Simulation summary

1. clean a-InGaZnO$_4$ slab, surface Zn atom (bonded to 4 O; 1.7 Å below the adsorbate-free surface's top heavy atom) beside reacted ZnMe2 (split into CH3Zn (on O) and CH3 (on In)), coverage 0.86 per nm²: r2SCAN+rVV10 (remark: one small patch, and a learned potential made the glass; other products may be lower) shortest bond length Zn-O 1.86 Å, longest bond length Zn-O 2.27 Å
2. Y,Ta-codoped polar orthorhombic ZrO$_2$ (Pca2₁) with 6.25% Y and 6.25% Ta on the cation sites, (001) film at 0% biaxial strain, one quasi-random Zr28Y2Ta2O64 cell, uniform polarization reversal through the tetragonal structure: GGA-PBEsol (remark: the same calculation in r2SCAN+rVV10 missed its lab check; probably an upper bound; real films switch at far lower fields) intrinsic coercive field from the path's steepest slope (forward) 10.2 MV/cm, intrinsic coercive field from the path's steepest slope (backward) 9.2 MV/cm
3. bare W(110), reaction MoOCl4 → MoOCl3* + Cl* at a full inhibitor layer of pyridine (bound by pyridine → C5H4N* + ½ H2; 4.7 per nm²), 1.48 nm² cell, gas at 10 Pa: transition-state theory on optB88-vdW//r2SCAN+rVV10 (remark: not checked against measurements; each molecule is taken to wait as the bound ion; the adsorbed precursor is ionized, so this holds only at about one per cell; the inhibitors move aside, over an unknown barrier; with estimated vibrations) log10 of the forward rate per site in s⁻¹, ignoring the reverse reaction (400 °C) 2.6
4. thermal ALD of TaN on N-terminated ε-TaN(10-11) from TaF5, then N2H4, doses: 10 Pa for 2 s then 100 Pa for 10 s, with 5 s purges: a mean-field microkinetic model on r2SCAN+rVV10//rev-vdW-DF2 (worse than guessing on published processes) (remark: this model missed its lab check; the model lacks some of a nitride's states, so a lack of growth may be false; no growth of TaN; that may be false, as this functional puts deposition too far uphill; not yet steady) net N growth per cycle (200 °C) 0.024 atoms/nm², net Ta growth per cycle (200 °C) 0.00 atoms/nm²
5. amorphous oxide with a metal composition of In:Ga:Zn = 1:2:1, O atom (bonded to 2 Ga and 1 Zn; 2.55 Å from the defect) at interstitial H (charge -1; as a hydroxyl; nearest metals Zn at 2.5 Å, Zn at 2.5 Å, Zn at 2.5 Å, Ga at 3.2 Å and Ga at 3.2 Å): HSE06 on r2SCAN geometries (remark: such values missed their lab check; a learned potential made the glass; metals trap two of the electrons, and in HSE06 such forms are almost never as stable as charge +1; includes a lasting rearrangement of the glass) quadrupole coupling C_Q of ¹⁷O 5.14 MHz
6. gaseous SnH2F, name: fluorodihydridotin: r2SCAN-D4//ωB97X-D3(BJ) (remark: not checked against measurements) vertical ionization energy 9.10 eV, adiabatic ionization energy 8.17 eV, vertical electron affinity 1.65 eV, adiabatic electron affinity 2.28 eV, anion vertical detachment energy 2.66 eV
7. oxygen interstitial defect in amorphous In-Ga-Zn oxide of metal composition In:Ga:Zn = 1:1:4, at a site where it rests at charge 0 as a peroxide ion, with O bonded to Zn at 2.00 Å, In at 2.23 Å, and O bonded to Zn at 1.97 Å, Zn at 1.98 Å: HSE (remark: a learned potential made the glass; not checked against measurements, and a related check on crystals missed; the RPA puts such levels lower in energy; one site in one model; includes a lasting rearrangement of the glass) transition level below conduction band (0/-2) 1.00 eV
8. amorphous In-Zn-O with In:Zn = 1:3, Zn atom (neighbours O at 1.88, 1.95 and 2.03 Å; nearest metal Zn at 2.69 Å; 1.72 Å from the defect) with the most spin in its sphere at an O vacancy (charge +1; the missing O was bonded to 4 Zn; nearest metals Zn at 1.7 Å, Zn at 2.0 Å, Zn at 2.4 Å, Zn at 2.5 Å and Zn at 3.4 Å): HSE06 on r2SCAN geometries (remark: a learned potential made the glass; this form is never the stable one in HSE06) net s spin on the atom (in its PAW sphere) 0.055 electrons, net p spin on the atom (in its PAW sphere) 0.061 electrons, net d spin on the atom (in its PAW sphere) 0.003 electrons